crystal, space group, case, functional, remark, result
GaAgV4C2, "P-6m2, No. 187", -, HSE06, -, electronic density of states near the Fermi level (within about 0.2 eV) 0.390 states/eV per atom
RuWTa4, "P4/mmm, No. 123", "(110) surface plane, 9.0 Å thick film", r2SCAN+SOC, -, electronic density of states near the Fermi level (within about 0.2 eV) 0.767 states/eV per atom
Ti2NSb, "P63/mmc, No. 194", -, PBEsol, -, electronic density of states near the Fermi level (within about 0.2 eV) 0.513 states/eV per atom
SnCuPdSc, "F-43m, No. 216", "(110) surface plane, 9.1 Å thick film", PBEsol, -, electronic density of states near the Fermi level (within about 0.2 eV) 0.503 states/eV per atom
Al3Pd7, "C2/m, No. 12", -, LDA, -, electronic density of states near the Fermi level (within about 0.2 eV) 0.297 states/eV per atom
PdNi5, P-62m, "(10-10) surface, 7.5 Å film", r2SCAN, -, electronic density of states near the Fermi level (within about 0.2 eV) 1.086 states/eV per atom; spin polarization P close to the Fermi level -79.27 %; maximum atom-resolved spin moment 0.937 μ_B
PdLaGe2, "Cmcm, No. 63", -, r2SCAN, -, electronic density of states near the Fermi level (within about 0.2 eV) 0.365 states/eV per atom
Sn2Au2LaBa, "P-3m1, No. 164", "(11-20) surface plane, 9.6 Å thick film", HSE06, -, electronic density of states near the Fermi level (within about 0.2 eV) 0.266 states/eV per atom
CuAg2Mg, "I4/mmm, No. 139", "(100) surface plane, 6.0 Å thick film", TM, -, electronic density of states near the Fermi level (within about 0.2 eV) 0.343 states/eV per atom
Al6NiCo, "R3m, No. 160", "(11-20) surface plane, 4.1 Å thick film", r2SCAN+rVV10, -, electronic density of states near the Fermi level (within about 0.2 eV) 0.500 states/eV per atom; spin polarization P close to the Fermi level -23.18 %; maximum atom-resolved spin moment 2.058 μ_B
Au4TiMg, "P4/mmm, No. 123", "(110) surface plane, 4.8 Å thick film", HSE12s, -, electronic density of states near the Fermi level (within about 0.2 eV) 0.707 states/eV per atom
Cu4Ca3Sr, "P3m1, No. 156", "(11-20) surface plane, 6.2 Å thick film", r2SCAN, doubtful, electronic density of states near the Fermi level (within about 0.2 eV) 0.636 states/eV per atom
O3-CoO2, -, "sheet, 2-layer", r2SCAN+D3(BJ), -, electronic density of states near the Fermi level (within about 0.2 eV) 0.640 states/eV per atom; spin polarization P close to the Fermi level -99.39 %; maximum atom-resolved spin moment 0.702 μ_B
ZnRhZrMg, "F-43m, No. 216", -, LDA, -, electronic density of states near the Fermi level (within about 0.2 eV) 0.711 states/eV per atom; average Fermi velocity 4.156 10⁵ m/s
MgScNiCu, F-43m, "(110) surface, 6.6 Å film", HSE06, -, electronic density of states near the Fermi level (within about 0.2 eV) 0.613 states/eV per atom
ZrTaCSn, "P-3m1, No. 164", -, r2SCAN, -, electronic density of states near the Fermi level (within about 0.2 eV) 0.377 states/eV per atom
Ag6Au2Sb, "Immm, No. 71", -, HSE06, -, electronic density of states near the Fermi level (within about 0.2 eV) 0.214 states/eV per atom
1T-NbTe2, "P-3m1, No. 164", "sheet, 2-layer", LDA, -, electronic density of states near the Fermi level (within about 0.2 eV) 0.621 states/eV per atom
IrFe5, "P4/mmm, No. 123", "(101) surface plane, 10.7 Å thick film", PBEsol, -, electronic density of states near the Fermi level (within about 0.2 eV) 1.111 states/eV per atom; spin polarization P close to the Fermi level 3.46 %; maximum atom-resolved spin moment 2.923 μ_B
Sb3Te2, "R-3m, No. 166", "(10-11) surface plane, 10.9 Å thick film", vdW-DF-C09, -, electronic density of states near the Fermi level (within about 0.2 eV) 0.342 states/eV per atom
Rh4MgGe6, "I-42m, No. 121", "(001) surface plane, 4.5 Å thick film", rev-vdW-DF2, doubtful, electronic density of states near the Fermi level (within about 0.2 eV) 0.768 states/eV per atom
Y2Ni6B, Fm-3m, -, HSE06, "doubtful: the average over energy may be far from the value at the Fermi level itself, and can even change the other way", electronic density of states near the Fermi level (within about 0.2 eV) 0.662 states/eV per atom
AlCoLa, "Pbcm, No. 57", "(100) surface plane, 16.7 Å thick film", HSE06, -, electronic density of states near the Fermi level (within about 0.2 eV) 0.498 states/eV per atom
Mo2C, "Pnnm, No. 58", "(010) surface plane, 10.4 Å thick film", r2SCAN, -, electronic density of states near the Fermi level (within about 0.2 eV) 0.611 states/eV per atom